Calculated properties

r2SCAN+rVV10//rev-vdW-DF2 predicts that the elementary step CH₃CHOH* + * → CH₃CHO* + H* on W(110) (remark: the same calculation in rev-vdW-DF2 missed its lab check) has a transition-state energy relative to the adsorbed reactant of 0.52 eV.

RPBE//rev-vdW-DF2 gives the formation of cyclo[C(CHCH₃)CHCHCHCH]* and H* from adsorbed C5H4Et on Ni(111) a transition-state energy relative to the adsorbed reactant of 0.65 eV.

rev-vdW-DF2 gives the reaction SiH2Cl2* → SiH2Cl* + Cl* on Ni/Si-terminated NiSi(111) precovered with 1.9 acac per nm² (1.54 nm² cell, acac: acetylacetonate) (remark: this method missed its lab check on clean surfaces' barriers) a transition-state energy relative to the adsorbed reactant of 0.12 eV, a reverse activation barrier from the separately adsorbed products of 1.13 eV and an apparent activation barrier, referenced to the gas-phase reactant of -0.39 eV.

r2SCAN+rVV10//rev-vdW-DF2 predicts that the elementary step CH₃CH* + * → CH₃C* + H* on Rh(211) (remark: the same calculation in rev-vdW-DF2 missed its lab check; the slab's lower magnetic state isn't used) has a transition-state energy relative to the adsorbed reactant of 0.16 eV.

r2SCAN+rVV10//rev-vdW-DF2 predicts that the dissociation of adsorbed CNH₂ into adsorbed CNH and H on the Al/Ir-terminated IrAl(110) surface (remark: the same calculation in rev-vdW-DF2 missed its lab check) has a transition-state energy relative to the adsorbed reactant of 1.34 eV.

r2SCAN+rVV10//rev-vdW-DF2 gives CH₃N(C)CH₂CH₂NCH* dissociation into CH₃N(C)CH₂CH₂N* and CH* on the Al/Ni-terminated NiAl(110) surface (remark: the same calculation in rev-vdW-DF2 missed its lab check) a transition-state energy relative to the adsorbed reactant of 1.00 eV.

r2SCAN+rVV10//rev-vdW-DF2 gives the reaction SiCl3F* → SiCl3* + F* on Si-terminated NbSi2(10-12) (remark: the same calculation in rev-vdW-DF2 missed its lab check; the saddle is mainly another motion than the bond's breaking) a transition-state energy relative to the adsorbed reactant of 0.66 eV and an apparent activation barrier, referenced to the gas-phase reactant of 0.27 eV.

optB88-vdW//rev-vdW-DF2 predicts that the reaction CHC(CH)N* → CHCCH* + N* on Si-terminated CoSi2(111) precovered with 16.1 Si per nm² (1.12 nm² cell) (remark: the same calculation in rev-vdW-DF2 missed its lab check on clean surfaces' barriers) has a transition-state energy relative to the adsorbed reactant of 0.90 eV and a transition-state energy relative to that on the clean surface, both referenced to the gas phase of 0.52 eV.

RPBE//rev-vdW-DF2 predicts that splitting of NCCHO* into co-products HCO* and CN* on the (111) face of copper (remark: the reactant is unbound in this method, so this means little) has a transition-state energy relative to the adsorbed reactant of 0.84 eV.

r2SCAN+rVV10//rev-vdW-DF2 predicts that the reaction TiCp(NH)* → Ti(NH)* + (Cp)* on N/Ti-terminated TiN(100) (remark: the same calculation in rev-vdW-DF2 missed its lab check; may include the slab's own magnetism; the top lies below the separated reactants or products) has a transition-state energy relative to the adsorbed reactant of 2.09 eV.

optB88-vdW//rev-vdW-DF2 predicts that splitting of RuO₃(OH)* into co-products RuO₃* and OH* on the (0001) face of ruthenium (remark: the same calculation in rev-vdW-DF2 missed its lab check) has a transition-state energy relative to the adsorbed reactant of 0.10 eV.

rev-vdW-DF2 gives the elementary step CH₃CC* + * → CH₂CC* + H* on TaSi₂(101̄2) with Si termination (remark: this method missed its lab check) a transition-state energy relative to the adsorbed reactant of 1.35 eV.